DFT results

In the lab, K2PdP2 (Cmcm) shows a density of 3.142 g/cm³ (K2PdAs2 type, X-ray). Within DFT-PBE, the potassium palladium phosphide K2PdP2 (space group Cmcm) is found to have a density ρ of 3.01 g/cc and an E_coh per atom of 3.03 eV/atom.
Within DFT (r2SCAN), the hafnium beryllium silicide HfBeSi (space group P63/mmc) is found to have a density ρ of 8.52 g/cc, a formation energy ΔEcp relative to the most competing phases of -89 meV/atom, an E_coh per atom of 5.63 eV/atom and an electronic DOS g(EF) of 0.12 per eV per atom.
Within r²SCAN+U, the zinc iron scandium oxide Zn2FeScO5 (space group P63/mmc) is found to have a density ρ of 4.96 g/cc and a formation energy ΔEcp relative to the most competing phases of 24 meV/atom.
the tantalum vanadium oxide TaVO5 (space group Cmcm) was studied in DFT (r2SCAN), where its density ρ equals 4.44 g/cc, its formation energy ΔEcp relative to the most competing phases equals -42 meV/atom and its E_coh per atom equals 6.67 eV/atom.
Within DFT (r2SCAN), the lanthanum nickel oxide La2Ni2O5 (space group Pbam) is found to have a density ρ of 7.06 g/cc, a formation energy ΔEcp relative to the most competing phases of 46 meV/atom and an E_coh per atom of 6.01 eV/atom.
Within r²SCAN+rVV10, the lithium copper selenide LiCu3Se3 (space group R-3) is found to have a density ρ of 5.72 g/cc, a formation energy ΔEcp relative to the most competing phases of 19 meV/atom, an E_coh per atom of 3.58 eV/atom and an electronic DOS g(EF) of 0.71 per eV per atom.
PbCaTeO6 (space group P42nm) was studied in r²SCAN+rVV10, where its density ρ equals 6.58 g/cc, its formation energy ΔEcp relative to the most competing phases equals 43 meV/atom and its E_coh per atom equals 4.42 eV/atom.
In the lab, NaClO4 (Cmcm) shows a density of 2.499 g/cm³ and a cohesive energy of 2.818 eV per atom. NaClO4 (space group I41/a) was studied in DFT (r2SCAN), where its density ρ equals 2.73 g/cc, its formation energy ΔEcp relative to the most competing phases equals 95 meV/atom and its E_coh per atom equals 2.91 eV/atom.
Within DFT (r2SCAN), the lanthanum gallium germanide LaGa2Ge2 (space group I4/mmm) (spin-unpolarized) is found to have a density ρ of 6.57 g/cc, an E_coh per atom of 3.83 eV/atom and an electronic DOS g(EF) of 0.523 per eV per atom.
Cs5Co2O8 (space group C2/m) was studied in r²SCAN+U, where its density ρ equals 4.37 g/cc and its formation energy ΔEcp relative to the most competing phases equals 43 meV/atom.
Measurements on MnSO4 (α, Cmcm) find a density of 3.47 g/cm³ (X-ray density, from lattice constants). Within r²SCAN+U, MnSO4 (space group I-4) is found to have a density ρ of 2.41 g/cc and a formation energy ΔEcp relative to the most competing phases of 69 meV/atom.
Within DFT-PBE, LiMgH3F6 (space group R-3m) is found to have a density ρ of 1.87 g/cc, a formation energy ΔEcp relative to the most competing phases of 9 meV/atom and an E_coh per atom of 3.88 eV/atom.
Au2Rb2P2Se6 (space group C2/m) was studied in r²SCAN+rVV10, where its density ρ equals 5.50 g/cc, its formation energy ΔEcp relative to the most competing phases equals -15 meV/atom and its E_coh per atom equals 3.28 eV/atom.
the potassium barium oxide K2BaO2 (space group I-42d) was studied in DFT (r2SCAN), where its density ρ equals 3.37 g/cc and its E_coh per atom equals 3.62 eV/atom.
AlNaSbCl7 (space group Cc) was studied in DFT-PBE, where its density ρ equals 2.03 g/cc, its formation energy ΔEcp relative to the most competing phases equals 11 meV/atom and its E_coh per atom equals 3.11 eV/atom.
the strontium zinc nitride Sr2ZnN2 (space group I4/mmm) was studied in DFT (r2SCAN), where its density ρ equals 4.70 g/cc, its formation energy ΔEcp relative to the most competing phases equals -147 meV/atom and its E_coh per atom equals 3.65 eV/atom.